| Crystal | System | Theory | Remark | Initial-state O 1s core-level binding energy shift relative to the O average in the defect-free film [eV] | ΔEB(O 1s, initial state) with respect to the same site in the defect-free cell [eV] |
|---|---|---|---|---|---|
| amorphous InGaZnO4 | O atom (bonded to 1 In and 2 Ga; to 1 In, 1 Ga and 1 Zn without the defect; 2.71 Å from the defect) at interstitial H (charge -1; as H on metal; nearest metals Zn at 1.7 Å, In at 1.9 Å, Zn at 2.6 Å, Zn at 3.4 Å and Ga at 3.4 Å) | r²SCAN | not checked against measurements; a learned potential made the glass; usually not the lowest form at this charge; without the cell's charged background, about 0.2 eV higher per unit of positive charge; with the core hole its sign may differ | -0.25 | 0.11 |
| amorphous indium gallium zinc oxide with an atomic ratio of In:Ga:Zn = 2:1:3 | O atom (bonded to 3 In and 1 Zn; 2.83 Å from the defect) at an O vacancy (charge +2; the missing O was bonded to 2 In and 2 Zn; nearest metals Zn at 2.5 Å, Zn at 2.5 Å, In at 2.5 Å, In at 3.0 Å and Zn at 3.1 Å) | r²SCAN | not checked against measurements; a learned potential made the glass; without the cell's charged background, about 0.2 eV higher per unit of positive charge; with the core hole its sign may differ | 0.48 | 0.32 |
| amorphous indium gallium zinc oxide with an atomic ratio of In:Ga:Zn = 2:1:1 | O atom (bonded to 2 In and 1 Ga; 2.93 Å from the defect) at interstitial H (charge -1; as H on metal; nearest metals Ga at 1.7 Å, Ga at 1.7 Å, Ga at 2.8 Å, Ga at 3.1 Å and Zn at 3.3 Å) | r²SCAN | not checked against measurements; a learned potential made the glass; usually not the lowest form at this charge; without the cell's charged background, about 0.2 eV higher per unit of positive charge; with the core hole its sign may differ | -0.35 | -0.03 |